Simulation summary

Crystal  Space group  System  Method  Remark  Result
dimerized Ge(100)-(2×1) with each dimer atom's dangling bond saturated by one H  -  ordered monolayer of the alkene C8H7F9 (Ge-H* + R-CH=CH2 → Ge-CH2CH2R*, R = 1H,1H,2H,2H-perfluorohexyl), packing density 3.13 molecules/nm², 2 per supercell  r2SCAN+rVV10 on rev-vdW-DF2 geometries  not checked against measurements  per-molecule reaction energy ΔE_r (from the uncoated surface and gaseous reactant, ΔE_r < 0 favorable) -1.95 eV
amorphous In-Ga-Zn oxide (In:Ga:Zn = 2:1:3)  -  O atom (bonded to 2 In, 1 Ga and 1 Zn at 1.92 to 2.19 Å), defect-free, quenched sample 3  r2SCAN with semicore states  such values missed their lab check; a learned potential made the glass  ¹⁷O quadrupolar coupling constant C_Q 1.09 MHz
BN  F-43m  Br on N's site  HSE06  a charge may not be stable  lowest stable charge state -2 e
the reaction Cu(CH3C(O)CHC(CH2)O)(acac)* → Cu(acac)* + CH3C(O)CHC(CH2)O* on Al/Cu-terminated η2-CuAl(001) (axes b < c < a)  -  acac: acetylacetonate  rev-vdW-DF2  this method puts whole depositions too far uphill  reaction energy with each species adsorbed separately -0.79 eV